## Nb3S5Se (P3m1), on the lattice of Re3S5Se
r²SCAN+D3(BJ) results
density of states within about 0.2 eV of the Fermi level: 0.875 states/eV per atom

## trigonal AgCu8 (P-31m)
WC results
remark: doubtful: the k-mesh, or the interpolation on it, may be too coarse
density of states within about 0.2 eV of the Fermi level: 0.269 states/eV per atom

## monoclinic SnGePb4 (Cm)
AM05 results
density of states within about 0.2 eV of the Fermi level: 0.227 states/eV per atom

## monoclinic Ta2Se3 (P21/m), under uniaxial strain of +0.5% in the [100] direction
optB88-vdW results
density of states within about 0.2 eV of the Fermi level: 0.434 states/eV per atom

## tetragonal Sc5FePd4 (P4/mmm)
r²SCAN results
density of states within about 0.2 eV of the Fermi level: 0.478 states/eV per atom

## Ca2N2Br (C2/c)
r²SCAN results
remark: doubtful: the average over energy may be far from the value at the Fermi level itself, and can even change the other way
density of states within about 0.2 eV of the Fermi level: 0.352 states/eV per atom

## La5Se4S (I4/mmm)
AM05 results
density of states within about 0.2 eV of the Fermi level: 0.630 states/eV per atom

## monoclinic Hf2VS4Se2 (Cm)
rev-vdW-DF2 results
density of states within about 0.2 eV of the Fermi level: 0.485 states/eV per atom
spin polarisation near the Fermi level: 85.53 %
largest spin moment on one atom: 1.075 μB

## tetragonal TiNbPd8 (P4/m), 6 GPa
optPBE-vdW results
density of states within about 0.2 eV of the Fermi level: 0.867 states/eV per atom

## monoclinic Hf2Mn (C2/m), with the lattice vectors of Hf2Mo
HSE06 results
density of states within about 0.2 eV of the Fermi level: 0.611 states/eV per atom
spin polarisation near the Fermi level: 23.51 %
largest spin moment on one atom: 4.199 μB

## C15 NbCr2 (Fd-3m)
TM results
density of states within about 0.2 eV of the Fermi level: 1.097 states/eV per atom

## tetragonal ScVSb (I4/mmm)
r²SCAN results
density of states within about 0.2 eV of the Fermi level: 0.800 states/eV per atom
shear modulus (Hill average): 57.49 GPa
Young's modulus (Hill average): 146.6 GPa
elastic constant C11: 151.4 GPa
elastic constant C12: 81.98 GPa
elastic constant C13: 79.60 GPa

## cubic CoW (Pm-3m), with the lattice vectors of CoFe
PBEsol+SOC results
density of states within about 0.2 eV of the Fermi level: 1.405 states/eV per atom
largest spin moment on one atom: 0.002 μB

## verbeekite (palladium diselenide)
optPBE-vdW results
density of states within about 0.2 eV of the Fermi level: 0.195 states/eV per atom
shear modulus (Hill average): 25.83 GPa
Young's modulus (Hill average): 65.83 GPa
energy relative to the octahedral (1T) structure: -0.61 meV/atom
Poisson's ratio (Hill average): 0.274
longitudinal speed of sound in a polycrystal: 3.488 km/s

## Mg3NbAu4 (P4/mmm)
HISS results
density of states within about 0.2 eV of the Fermi level: 0.340 states/eV per atom

## cubic TiCo7 (Fm-3m)
GGA-PBEsol results
density of states within about 0.2 eV of the Fermi level: 1.231 states/eV per atom
spin polarisation near the Fermi level: -46.79 %
shear modulus (Hill average): 102.5 GPa
Young's modulus (Hill average): 265.9 GPa
elastic constant C11: 295.1 GPa
elastic constant C12: 180.7 GPa

## DyMnSb2 (P4/nmm)
r²SCAN results
density of states within about 0.2 eV of the Fermi level: 1.204 states/eV per atom
spin polarisation near the Fermi level: -49.44 %
largest spin moment on one atom: 4.578 μB

## SnMoSSe3 (Pm)
r²SCAN results
density of states within about 0.2 eV of the Fermi level: 0.328 states/eV per atom

## Ta2TiSiC4 (P3m1), +2% biaxial strain in the (10-10) plane, other dimensions held
r²SCAN results
density of states within about 0.2 eV of the Fermi level: 0.474 states/eV per atom
energy relative to the unstrained cell: 14.11 meV/atom
mean in-plane stress, positive in tension: 8.412 GPa

## trigonal Ti2S3Te (P3m1), 6 GPa
rVV10 results
density of states within about 0.2 eV of the Fermi level: 0.382 states/eV per atom

## tetragonal Mo3Cr2 (P4/mmm)
mBEEF results
density of states within about 0.2 eV of the Fermi level: 0.489 states/eV per atom

## tetragonal HfCo2Ni2Al3 (P-4m2)
r²SCAN results
density of states within about 0.2 eV of the Fermi level: 0.733 states/eV per atom

## orthorhombic SnSeTe (Immm), 4.5 GPa
r²SCAN+D3(BJ) results
density of states within about 0.2 eV of the Fermi level: 0.147 states/eV per atom

## orthorhombic ZrSc2Pt3Hg3 (Amm2), with the lattice vectors of ZrSc2Pt3Zn3
r²SCAN+D3(BJ) results
density of states within about 0.2 eV of the Fermi level: 0.639 states/eV per atom